DFT results

Calculations on ScIrRh2 in P4/mmm with LDA yield a formation energy of -0.6 eV/atom.
Calculations on TaAu2 in Immm with LAK yield a density of electronic states g(E) within roughly 0.2 eV on either side of the Fermi level of 0.341 states/eV per atom and an average band velocity magnitude at EF of 5.366 10⁵ m/s.
With SOGGA, we obtain for CsAg3F6 in Cmmm a density of electronic states g(E) within roughly 0.2 eV on either side of the Fermi level of 0.395 states/eV per atom.
Calculations on VSTe in P2/m with r2SCAN (remark: doubtful: it includes the strain energy of another functional's geometry) yield a formation energy of -0.7 eV/atom.
Calculations on V2SiAs2S2 in P-6m2 with LAK yield a density of electronic states g(E) within roughly 0.2 eV on either side of the Fermi level of 0.605 states/eV per atom.
With PET-OMat-S (machine-learned potential), we obtain for CaAuZn2Ga in I4mm a formation energy of -0.4 eV/atom.
Calculations on HgCd3Zn4Te8 in R3m ([0001]–[1-100] shear strain: +1.2%) with HSE06 yield a calculated minimum direct band gap of 1.360 eV, a strain-induced change in total energy of 0.253 meV per atom and a shear stress component of 0.202 GPa.
With PBEsol, we obtain for CaCu2Te2 in P-3m1 a formation energy of -0.6 eV/atom.
Calculations on Pb2CdO3 in I4/mmm with r2SCAN yield a ρ_calc of 9.239 g/cc, a mean distance to the closest neighbouring atom of 2.282 Å, an a of 3.559 Å, a unit cell dimension c of 16.31 Å and a mean Pb-site bond distance (CN = 6) of 2.670 Å.
With vdW-DF-C09, we obtain for La2TaNbO8 in C2 a hole effective mass mh* harmonically averaged over directions of 1.998 m_e.
Calculations on Mg4Zn3O7 in R3m (-4.5% biaxial strain parallel to (11-20), zero out-of-plane strain) with PBEsol yield a hole effective mass mh* harmonically averaged over directions of 1.192 m_e, a strain-induced change in total energy of 57.13 meV per atom and an average in-plane normal stress (+ tensile, − compressive) of -23.32 GPa.
With LDA, we obtain for FeNi4Zn2Sn in P4/mmm (remark: not the ground state) an elastic modulus C13 of 185.1 GPa, an elastic modulus C33 of 197.0 GPa, an elastic modulus C44 of 107.4 GPa, a maximum site-projected spin moment of 2.670 μ_B, a MAE (positive for easy axis) of 0.057 meV per atom and a magnetocrystalline anisotropy energy density (positive for an easy axis) of 0.769 MJ/m³.